Simulation summary

At the r²SCAN level, HfTiIn2 (#123) shows a magnitude of the Ti quadrupole coupling constant of 17.2 MHz, a highest-frequency Ti NQR line of 3.68 MHz, a V_zz(In) of -13.5 ×10²¹ V/m², a η of the EFG at In of 0.33, a magnitude of the In quadrupole coupling constant of 251 MHz and a highest-frequency In NQR line of 41.5 MHz.
Experiment gives RuS2 (Pa-3) a cohesive energy of 4.87 eV per atom (heats of formation). Experiment gives RuS2 (phase not stated) a density of 6.14 g/cm³ (powder, black precipitate from aqueous solution). At the r²SCAN level, RuS2 (#58) shows a distance to the convex hull of 31 meV/atom, an energy of cohesion of 4.74 eV per atom and a D_calc of 5.95 g cm⁻³.
At the r²SCAN level, PrHo3S6 (#11) shows a Pr 5d electron count per atom (filled states) of 1.8, a Ho 5d electron count per atom (filled states) of 1.8, a S 3p electron count per atom (filled states) of 4.7 and a centroid of the occupied S 3p PDOS (E_VBM = 0) of -2.18 eV.
According to r2SCAN+rVV10, Cs2Pm2US6 (#12) (remark: 4f levels left out) has a distance to the convex hull of 13 meV/atom, a D_calc of 4.58 g cm⁻³, a total moment (4f moments not included) of 0.00 μB per formula unit and a formation enthalpy with spin-orbit coupling of -2.037 eV per atom.
At the r2SCAN+rVV10 level, CsLiNp2Te4 (Cmcm) shows a shortest Li–Te distance of 2.70 Å, a shortest Np–Te distance of 3.14 Å and a shortest Cs–Te distance of 3.69 Å.
According to r2SCAN+rVV10, CaYBi (#139) has a plasma frequency ω_p of 2.67 eV, an rms Fermi velocity ⟨v_F²⟩^(1/2) of 4.57 ×10⁵ m/s, a figure of merit ρ_0λ of 33.1 ×10⁻¹⁶ Ω m², a lowest Drude plasma frequency of 1.05 eV, a maximum plasma frequency of 3.19 eV and a ρλ product along the best axis of 23.8 ×10⁻¹⁶ Ω m².
According to r2SCAN+rVV10, C12H16N2O2S (#2) has a shortest H–N distance of 1.03 Å, a shortest C–H distance of 1.08 Å, a shortest C–N distance of 1.28 Å, a C–C nearest-neighbor distance of 1.39 Å and a shortest O–S distance of 1.43 Å.
According to r²SCAN, AmZnSbO (#129) has a density of states at the Fermi level of 0.60 per eV per atom.